First-principles data

| formula | system | theory | remark | result |
|---|---|---|---|---|
| bare noncrystalline Al2O3 | reaction Ru(tmm)(CO)3 → RuC7H6O3* (in which its C bonds to the surface's O; Ru(tmm)(CO)3 = tricarbonyl(trimethylenemethane)ruthenium), 1.11 nm² cell, gas at 10 Pa | transition-state theory on ωB97M-V//r2SCAN+rVV10 | r2SCAN+rVV10 missed its lab check on sticking probabilities; one patch of a glass that a learned potential made; the adsorbed molecule has a nearly broken bond; the product can fall back, so it assumes a further step that takes 1 s; with estimated vibrations | common logarithm of the net per-site reaction rate in s⁻¹ at 150 °C, competition from other reactions ignored -1.8; common logarithm of the net per-site reaction rate in s⁻¹ at 250 °C, competition from other reactions ignored -3.3; common logarithm of the net per-site reaction rate in s⁻¹ at 350 °C, competition from other reactions ignored -5.1; common logarithm of the net per-site reaction rate in s⁻¹ at 450 °C, competition from other reactions ignored -6.4 |
| disordered RuO2 layer on Ru(0001), with 3.8 OH per nm² (a model of ruthenium's native oxide) | reaction O-H* + Ru(EtCp)2 → O-Ru(EtCp)* + EtCpH (Ru(EtCp)2 = bis(ethylcyclopentadienyl)ruthenium) at a full inhibitor layer of aniline (bound by aniline + OH* → C6H6N* + H2O; 3.8 per nm²), less one molecule per cell,, 1.57 nm² cell, gas at 10 Pa | transition-state theory on r2SCAN+rVV10 | not checked against measurements; its electronic state is in doubt; one patch of a glass that a learned potential made; with estimated vibrations | common logarithm of the net per-site reaction rate in s⁻¹ at 150 °C, competition from other reactions ignored -15.0; common logarithm of the net per-site reaction rate in s⁻¹ at 250 °C, competition from other reactions ignored -12.3; common logarithm of the net per-site reaction rate in s⁻¹ at 350 °C, competition from other reactions ignored -10.6 |
| Si(100)-(2×1), with one Cl on each dimer atom | MoOCl4 adsorbed, 1.18 nm² cell | rev-vdW-DF2//r2SCAN+rVV10 | not checked against measurements | adsorption energy for molecular (undissociated) adsorption, negative if favourable -0.40 eV |
| a-HfO2 (6.7 OH/nm²) | reaction O-H* + HfCpCl3 → O-Hf(C5H5)Cl2* + HCl (HfCpCl3 = trichloro(cyclopentadienyl)hafnium) at a full inhibitor layer of aniline (bound by aniline + OH* → C6H6N* + H2O; 4.2 per nm²), 1.19 nm² cell | r2SCAN+rVV10 | not checked against measurements; one patch of a glass that a learned potential made | overall reaction energy, separated reactants to separated products 2.27 eV |
| bare Cu(111) | reaction [C3H2N2]H* + Ru(EtCp)2 → [C3H2N2]Ru(EtCp)* + EtCpH (Ru(EtCp)2 = bis(ethylcyclopentadienyl)ruthenium) at a full inhibitor layer of imidazole (bound by imidazole → C3H3N2* + ½ H2; 6.1 per nm²), less one molecule per cell,, 1.48 nm² cell | optB88-vdW//r2SCAN+rVV10 | not checked against measurements; a higher saddle may lie on the way; a spectator ligand has slipped on or left its metal; an unconfirmed saddle | transition-state level, with the zero of energy at the separated reactants 2.84 eV; activation energy Ea referenced to the adsorbed state 3.71 eV |
| Ru(0001) (clean surface) | reaction AlHMe2 → AlCH3* + H* + CH3* (in which further bonds part too; AlHMe2 = hydridodimethylaluminium), 1.01 nm² cell | r2SCAN+rVV10 | not checked against measurements | ΔE_rxn (separated reactants → adsorbed products, surface annealed) -3.79 eV |
| a-SiO2 (4.1 OH/nm²) | reaction O-[C3H9Si]* + Cu(dmap)2 → O-Cu(dmap)* + [C3H9Si]dmap (Cu(dmap)2 = bis(1-dimethylamino-2-propoxo)copper) at a full inhibitor layer of (dimethylamino)trimethylsilane (bound by SiMe3(NMe2) + H* → SiC3H9* + C2H7N; 2.8 per nm²), 1.45 nm² cell, gas at 10 Pa | transition-state theory on optB88-vdW//r2SCAN+rVV10 | not checked against measurements; an unconfirmed saddle; crowded by its periodic images; one patch of a glass that a learned potential made; the slab has a lower form; with estimated vibrations | common logarithm of the net per-site reaction rate in s⁻¹ at 150 °C, competition from other reactions ignored -23.8; common logarithm of the net per-site reaction rate in s⁻¹ at 250 °C, competition from other reactions ignored -20.3; common logarithm of the net per-site reaction rate in s⁻¹ at 350 °C, competition from other reactions ignored -17.8 |
| amorphous MoO3 with 4.1 OH per nm² (a model of molybdenum's native oxide), carrying the product of O-H* + MoO2Br2 → O-MoO2Br* + HBr | reaction MoO2Br* + H2 → MoHOBr(OH)*, 1.46 nm² cell | HSE06-D3(BJ)//r2SCAN+rVV10 | not checked against measurements; one patch of a glass that a learned potential made; the precursor's own reaction is doubtful; the reference surface relaxed to a lower form | adsorbed-product state energy with respect to the isolated reactants 0.15 eV |
| bare TiN(100) | reaction [C5H4N]* + Mo(CO)6 → [C5H4N]Mo(CO)5* + CO at a full inhibitor layer of pyridine (bound by pyridine → C5H4N* + ½ H2; 4.5 per nm²), 1.78 nm² cell | rev-vdW-DF2//r2SCAN+rVV10 | not checked against measurements; from a constrained structure, not a true saddle | transition-state level, with the zero of energy at the separated reactants 5.25 eV |
| hydroxylated w-ZnO(0001) with 5.6 bridging OH nm⁻² | bis(ethylcyclopentadienyl)ruthenium adsorbed, 1.08 nm² cell, gas at 10 Pa | transition-state theory on optB88-vdW//r2SCAN+rVV10 | not checked against measurements; the polar slab has an unscreened field | base-10 logarithm of the equilibrium fractional coverage of the intact adsorbate at 250 °C, without reactions -3.0 |
| W(110) (clean surface) | reaction MoF6 → MoF6* (between the inhibitors) at a full inhibitor layer of ethanol (bound by EtOH → C2H5O* + ½ H2; 6.7 per nm²), 1.48 nm² cell | optB88-vdW//r2SCAN+rVV10 | not checked against measurements | adsorbed-product state energy with respect to the isolated reactants -1.73 eV |
| amorphous Si3N4 with 4.3 F and 4.3 NH per nm² | reaction N-H* + Ru(PhEt)(Et-chd) → N-Ru(Et-chd)(PhEt·H)* (Ru(PhEt)(Et-chd) = (1-ethyl-1,4-cyclohexadiene)(ethylbenzene)ruthenium), 1.16 nm² cell | ωB97M-V//r2SCAN+rVV10 | r2SCAN+rVV10 missed its lab check on barriers; a higher saddle may lie on the way; a lower path may exist; crowded by its periodic images; its edge-sharing tetrahedra may be unusually reactive; one patch of a glass that a learned potential made; the slab has a lower form | activation energy Ea referenced to the adsorbed state 2.81 eV |
| bare cubic-phase TaN(100) with a distortion | reaction Hf(NEtMe)4 → Hf(NEtMe)3* + NEtMe* (Hf(NEtMe)4 = tetrakis(ethylmethylamido)hafnium), 1.54 nm² cell | rev-vdW-DF2//r2SCAN+rVV10 | r2SCAN+rVV10 missed its lab check on barriers; a structure isn't fully relaxed; an approximate top, which may be no true saddle; its electronic state is in doubt; the ideal slab's distortion is peculiar to this cell | activation energy Ea referenced to the adsorbed state 0.61 eV; transition-state level, with the zero of energy at the separated reactants -2.49 eV |
| AlN(0001), with NH2 on three in four of the top Al atoms and NH3 on the rest, carrying the product of N-H* + MoO2(acac)2 → N-MoO(OH)(acac)2* | reaction MoO(OH)(acac)2* + H2 → (MoO(OH)(acac)2·H2)* (with its H-H bond parted), 1.00 nm² cell, gas at 10 Pa | transition-state theory on optB88-vdW//r2SCAN+rVV10 | not checked against measurements; its electronic state is in doubt; the path was followed in a higher electronic state; the polar slab has an unscreened field; the precursor's own reaction is doubtful; the product can fall back, so it assumes a further step that takes 1 s; the reference surface relaxed to a lower form; with estimated vibrations | common logarithm of the net per-site reaction rate in s⁻¹ at 150 °C, competition from other reactions ignored -15.0; common logarithm of the net per-site reaction rate in s⁻¹ at 250 °C, competition from other reactions ignored -13.3; common logarithm of the net per-site reaction rate in s⁻¹ at 350 °C, competition from other reactions ignored -12.8; common logarithm of the net per-site reaction rate in s⁻¹ at 450 °C, competition from other reactions ignored -12.4 |
| Co native oxide surface model: wurtzite CoO(0001), 5.7 OH/nm², all bridging | reaction C6H11O* + H2O → C6H12O + OH* at a full inhibitor layer of 3-hexyne (bound by hexyne + H* → C6H11*; 2.8 per nm²), 1.40 nm² cell | r2SCAN+rVV10 | this method missed its lab check on layers' densities and losses; a higher saddle may lie on the way; the top comes before the co-reactant splits | transition-state level, with the zero of energy at the separated reactants 0.33 eV |
| hydroxylated hexagonal La2O3(0001) slab with a surface OH concentration of 10.0 nm⁻² | reaction [C4H9S]* + MoO2Cl2 → Cl* + [C4H9S]MoO2Cl at a full inhibitor layer of butanethiol (bound by BuSH + OH* → C4H9S* + H2O; 5.8 per nm²), less one molecule per cell,, 1.20 nm² cell, gas at 10 Pa | transition-state theory on HSE06-D3(BJ)//r2SCAN+rVV10 | not checked against measurements; from a constrained structure, not a true saddle; other bonds change too; the products lie above the transition state; the slab has a lower form; the surface has many forms, and lower ones may exist; with estimated vibrations | common logarithm of the net per-site reaction rate in s⁻¹ at 250 °C, competition from other reactions ignored 3.9; common logarithm of the net per-site reaction rate in s⁻¹ at 400 °C, competition from other reactions ignored 3.0; common logarithm of the net per-site reaction rate in s⁻¹ at 550 °C, competition from other reactions ignored 2.3 |
| Cu2O(100) with 5.6 bridging OH per nm² (a model of copper's native oxide) | reaction Ru(cymene)(chd) → C16H21Ru* + H* (by C-H scission, and then H2O leaves to the gas, taking the surface's OH with it; Ru(cymene)(chd) = (1,3-cyclohexadiene)(p-cymene)ruthenium), 1.43 nm² cell | r2SCAN+rVV10 | - | qB(reacting Cu, TS) from Bader charge analysis 0.52 e; qB(reacting O, TS) from Bader charge analysis -1.17 e; qB(reacting C, TS) from Bader charge analysis -0.46 e; qB(reacting H, TS) from Bader charge analysis 0.44 e |
| bare Pt(111) | reaction MoCl5 → MoCl4* + Cl* at a full inhibitor layer of pyridine (bound by pyridine → C5H4N* + ½ H2; 4.2 per nm²), 1.67 nm² cell | rev-vdW-DF2//r2SCAN+rVV10 | not checked against measurements; the adsorbed precursor is ionized, so this holds only at about one per cell | activation energy Ea referenced to the adsorbed state 1.26 eV |
| Mo(110) (clean surface) | tris(tert-butoxy)(hydroxy)silane adsorbed on a full inhibitor layer of (dimethylamino)trimethylsilane (bound by SiMe3(NMe2) → SiC5H14N* + ½ H2; 2.0 per nm²), less one molecule per cell,, 1.54 nm² cell, gas at 10 Pa | transition-state theory on optB88-vdW//r2SCAN+rVV10 | not checked against measurements; with estimated vibrations | base-10 logarithm of the equilibrium fractional coverage of the intact adsorbate at 250 °C, without reactions -1.7 |